{"formula": "amorphous InGaZnO4 of low density (4.75 g/cm³)", "case": "Ga atom (bonded to 4 O; 3.43 Å from the defect) at interstitial H (charge -1; as a hydroxyl; nearest metals Ga at 2.5 Å, Zn at 2.7 Å, In at 2.8 Å, In at 3.1 Å and In at 3.1 Å)", "xc": "HSE06 on r2SCAN geometries", "remark": "such values missed their lab check; a learned potential made the glass; metals trap two of the electrons, and in HSE06 such forms are almost never as stable as charge +1; includes a lasting rearrangement of the glass", "⁷¹Ga quadrupole coupling constant (C_Q) [MHz]": -24.1}